Calculated properties

We ran PBEsol, with HSE06's band energies on Au3 K3 Sb2 [R3̄m, No. 166] (carriers: electrons) and found that its mobility of electrons along the most favourable axis, calculated with full matrix elements is 320 cm²/Vs, its electron mobility perpendicular to the c axis in a tetragonal, trigonal or hexagonal crystal is 320 cm²/Vs, its μ_e ∥ c in a uniaxial crystal is 22 cm²/Vs, its product of the electron mobility and the 3/2 power of the relative DOS effective mass is 69 cm²/Vs, its τ_m (electrons) is 28 fs and its absolute value of the Seebeck coefficient S at n = 10¹⁸ cm⁻³ (n-type, same model) is 370 μV/K.
We ran PBEsol, with HSE06's band energies on Ca4CdO5 [I4/m] (carriers: electrons) and found that its mobility of electrons along the most favourable axis, calculated with full matrix elements is 120 cm²/Vs, its electron mobility perpendicular to the c axis in a tetragonal, trigonal or hexagonal crystal is 120 cm²/Vs, its μ_e ∥ c in a uniaxial crystal is 120 cm²/Vs, its product of the electron mobility and the 3/2 power of the relative DOS effective mass is 32 cm²/Vs, its τ_m (electrons) is 29 fs and its absolute value of the Seebeck coefficient S at n = 10¹⁸ cm⁻³ (n-type, same model) is 330 μV/K.
When Pb2TeI2 [P-3m1] (carriers: electrons) is calculated with PBEsol, with HSE06's band energies, the mobility of electrons along the most favourable axis, calculated with full matrix elements is 330 cm²/Vs, the electron mobility μ_e parallel to the basal plane is 330 cm²/Vs, the μ_e ∥ c in a uniaxial crystal is 2 cm²/Vs, the product of the electron mobility and the 3/2 power of the relative DOS effective mass is 36 cm²/Vs, the τ_m (electrons) is 18 fs and the absolute value of the Seebeck coefficient S at n = 10¹⁸ cm⁻³ (n-type, same model) is 320 μV/K.
When I1 Sb1 Se1 [P3m1, No. 156] (carriers: electrons) is calculated with PBEsol, with HSE06's band energies, the mobility of electrons along the most favourable axis, calculated with full matrix elements is 81 cm²/Vs, the product of the electron mobility and the 3/2 power of the relative DOS effective mass is 55 cm²/Vs, the τ_m (electrons) is 20 fs and the electron density-of-states effective mass (HSE06) is 0.86 m_0.